Calculations on Mg6Ti2TaO5N4 in P-3m1 with r²SCAN yield an atomic volume of 9.6 Å3/atom.
With r2SCAN+rVV10, we obtain for Fe2Se3S in Pmn21 an enthalpy of formation of -0.38 eV atom⁻¹.
With Boltzmann equation in PET-MAD, on a structure that the potential relaxed and DFT didn't, we obtain for K2TiCl6 in P21/c (temperature: 300) an average fractional linewidth Γ/ω at T = 300 K from the phonon BTE with an ML potential of 17.10 %.
With r²SCAN, we obtain for Ni5Te4 in Pmm2 an incompressibility of 60 GPa.
With r²SCAN, we obtain for a CsNaBi(001) slab in I4/mmm an electron work function of 1.28 eV.
With r²SCAN, we obtain for V3BC2 in Cmcm (spin-orbit: if heavy) a logarithmic moment ω_log of the Eliashberg spectral function at the r2SCAN level, after any spin-orbit correction of 35.5 meV, an intrinsic London penetration depth from r²SCAN, with any correction for spin-orbit coupling of 68 nm, a coherence length ξ of the defect-free superconductor from r2SCAN, with any correction for spin-orbit interaction of 132 nm, a spread of the SC gap Δ(k) over the FS (r2SCAN, incl. any SOC correction) of 150 % and a λ⟨ω²⟩ (r2SCAN, with any SOC correction) of 1026 meV².
Calculations on ZrSn2O6 in P-31m with r²SCAN yield a shear modulus of 102 GPa and a Young's modulus of 261 GPa.
With r²SCAN, we obtain for Au3Sn4 in R-3m a mass density of 10.54 g/cm3, a formation energy with respect to competing phases of 21 meV/atom, a cohesive energy Ec of 3.39 eV atom⁻¹ and an electronic density of states at the Fermi level N(EF) of 0.34 per eV per atom.
With r²SCAN, we obtain for HfMo in Pm-3m (remark: the magnetic order is undecided) a maximum on-site magnetic moment of 0.39 Bohr magnetons, a spontaneous magnetization of 0.18 T, an absolute spin polarisation at the Fermi level of 18 % and a ferromagnetic stabilization energy relative to the lowest competing magnetic order of 2.2 meV per magnetic atom.
With r2SCAN+rVV10, we obtain for K3TaS4 in R3m an incompressibility of 22 GPa.
Calculations on a Cs2TlP7(20-1) slab in Cm with r2SCAN+rVV10 yield a surface formation energy of 0.26 J m⁻².
With anisotropic Eliashberg theory in r2SCAN, we obtain for Zr3Zn in P4/nmm (spin-orbit: if heavy) an anisotropic Eliashberg Tc (r2SCAN, with any spin-orbit correction) of 4.6 K.
With r²SCAN, we obtain for Li2Nb5Pd in P4/nmm a magnetic moment per atom of 0.00 μB per atom.
With r²SCAN, we obtain for Ca3Ta2Nb4O12 in Pmm2 a mass density of 6.59 g/cm3, a formation energy with respect to competing phases of 12 meV/atom and a cohesive energy Ec of 6.83 eV atom⁻¹.
With r²SCAN, we obtain for Ga2SiS in I-42d a magnetic moment per atom of 0.00 μB per atom.
Calculations on Hf2CN in Fd-3m (spin-orbit: if heavy) with the bands' velocities (r2SCAN, with PBEsol's spin-orbit correction) yield an unscreened free-carrier plasma energy (r2SCAN meta-GGA, any SOC correction included) of 6.63 eV.